Computed values

Task: estimate the ωB97M-V/SMD//B3LYP-D4 result for the aqueous oxidation of the Si-Si bond of SiH(SiH3)(OH)-SiH3 (a cluster model of silicon) by H2SO5 (3 further explicit waters, etchant at 1 mol/L, its parts already together, multistep oxidation) (remark: this method missed its lab check; probably too high, as this functional overestimates saddles with a long O-O bond).
Answer: largest free energy barrier at 25 °C measured from the reactants or any preceding minimum 92.0 kJ mol⁻¹ and log10(k_Eyring/s⁻¹) per bond at 25 °C with 1 mol/L pre-associated etchant -3.3

Q: What does LC-ωPBE-D3(BJ)/SMD//B3LYP-D4 give for oxidation of Si(SiH3)(OH)2-H at its Si-H bond by H2O2 with F⁻ ions in aqueous solution (cluster model of Si) (3 further explicit waters, etchant at 1 mol/L, its parts already together, an alternative to the lowest path found, multistep oxidation) (remark: this method missed its lab check)?
A: The largest free energy barrier at 25 °C measured from the reactants or any preceding minimum is 132.0 kJ mol⁻¹.

Task: estimate the ωB97M-V/SMD//B3LYP-D4 result for SiCN etching by aqueous OH⁻ plus N(CH3)4⁺ (cluster Si(CH3)(NH2)2-NHSiH3, Si-N bond broken) (3 further explicit waters, etchant at 1 mol/L, its parts already together, associative path) (remark: this method missed its lab check; ωB97M-V's Si-N barriers are far below those from measured etch rates).
Answer: largest free energy barrier at 25 °C measured from the reactants or any preceding minimum 71.3 kJ mol⁻¹ and log10(k_Eyring/s⁻¹) per bond at 25 °C with 1 mol/L pre-associated etchant 0.3

Q: What does r2SCAN-D4/SMD//B3LYP-D4 give for the aqueous oxidation of the Si-Sb bond of SiH2(OH)-SbH2 (a cluster model of antimony-doped silicon) by peracetic acid (3 further explicit waters, etchant at 1 mol/L, an alternative to the lowest path found, multistep oxidation) (remark: this method missed its lab check)?
A: The largest free energy barrier at 25 °C measured from the reactants or any preceding minimum is 88.8 kJ mol⁻¹.

Task: estimate the PBE0-D3(BJ)/SMD//B3LYP-D4 result for the aqueous oxidation of the Si-H bond of SiH3-H by H2O2 with F⁻ (3 further explicit waters, etchant at 1 mol/L, its parts already together, multistep oxidation) (remark: this method missed its lab check).
Answer: largest free energy barrier at 25 °C measured from the reactants or any preceding minimum 106.2 kJ mol⁻¹ and log10(k_Eyring/s⁻¹) per bond at 25 °C with 1 mol/L pre-associated etchant -5.8

Q: What does ωB97M-V/SMD//B3LYP-D4 give for water-induced rupture of the Ge–Ge bond in the model germanium cluster GeH2(OH)-GeH3 with the aid of NH3 in aqueous medium (3 further explicit waters, etchant at 1 mol/L, associative path) (remark: this method missed its lab check; ωB97M-V's barriers for Ge and SiGe are far above those from measured etch rates)?
A: The largest free energy barrier at 25 °C measured from the reactants or any preceding minimum is 116.9 kJ mol⁻¹, the log10 of the reaction rate per bond in 1/s from the Eyring equation at 25 °C with 1 M etchant is -7.7 and the log k2 (Eyring, per bond, k2 in M⁻¹ s⁻¹, 25 °C, infinite dilution) is -7.7.

Task: estimate the ωB97M-V/SMD//B3LYP-D4 result for Ti–N bond cleavage in TiF3-NHTi(OH)3 (a cluster model of the oxidized titanium nitride surface) by F⁻ in aqueous solution (3 further explicit waters, etchant at 1 mol/L, a path on which the metal first binds the new group) (remark: this method missed its lab check; the metal has fewer neighbors than in many solids, so may react far more easily than its film; the metal may hold too few waters; ωB97M-V's barriers on metals are below measured ones; forms with a further bridge, which can be much lower, were left out).
Answer: largest free energy barrier at 25 °C measured from the reactants or any preceding minimum 34.4 kJ mol⁻¹ and log10 of the reaction rate per bond in 1/s from the Eyring equation at 25 °C with 1 M etchant 6.8

Task: estimate the ωB97M-V/SMD//B3LYP-D4 result for the breaking of the Si–O bond by an aqueous H2F3⁻ ion in a Si(NH2)(OH)2-OSiH3 cluster representing silicon oxynitride (3 further explicit waters, etchant at 1 mol/L, associative path) (remark: this method missed its lab check; probably overstates the barrier, as another protonated group would leave first).
Answer: largest free energy barrier at 25 °C measured from the reactants or any preceding minimum 39.9 kJ mol⁻¹ and log10 of the reaction rate per bond in 1/s from the Eyring equation at 25 °C with 1 M etchant 5.8